Calculated properties

YSc3Al4O12 (yttrium scandium aluminum oxide) in Pm
functional: rMS-RPBEl
remark: doubtful
m_e*: 3.53 m_0

BaMgS2 (barium magnesium sulfide) in Pnma, (100) facet, 7.1 Å slab
functional: r2SCAN+SOC
ionization potential: 5.26 eV

Sn4SO7 in R3
functional: r2SCAN meta-GGA
V/N: 12.1 Å³ per atom

Pt2Cu3 in Pm, neutral Cu vacancy (site 5 of 6), 30-atom cell
functional: r2SCAN meta-GGA
average outward breathing displacement of the defect's nearest neighbours: -0.025 Å
maximum host-atom displacement: 0.044 Å

MgCd3Sn2O8 (magnesium cadmium tin oxide) in Imm2, tin-site antimony, on 1 of 4 sublattice sites
functional: HSE06 hybrid DFT
remark: doubtful: it includes the strain energy of another functional's geometry
ΔE_sub: 1.61 eV

intermetallic PtIn5 in Fmmm
functional: AM05
electronic DOS in a window of about ±0.4 eV centered on the Fermi energy: 0.250 states/eV per atom

SrCuO2 (strontium copper oxide) in Cmcm, strontium-site silver, on 1 of 8 sublattice sites
functional: GGA-PBEsol
electronic DOS in a window of about ±0.4 eV centered on the Fermi energy: 0.170 states/eV per atom

Ta2PtCoCu2Al2 in P-4m2
functional: HSEsol
V/N: 13.8 Å³ per atom

Pd4Au3Al in Fmmm
functional: PET-OMat-S (machine-learned potential)
V/N: 16.1 Å³ per atom

Mg3Y2Au4 in P-3m1, (11-20) surface, 9.5 Å film
functional: r2SCAN meta-GGA
surface energy γ: 1.07 J/m2

NaCaCrH6 in F-43m
functional: HSE06 hybrid DFT
calculated widest band gap in the vicinity of the Fermi level: 4.093 eV
calculated energy separation between the highest filled and lowest empty states: 4.093 eV
largest local magnetic moment (spin contribution): 2.251 Bohr magnetons

TaNb2Ge2 (tantalum niobium germanide) in P4/mbm, germanium-site indium, on 1 of 12 sublattice sites
functional: PET-OMAD-S (machine-learned potential)
ΔE_sub: 1.83 eV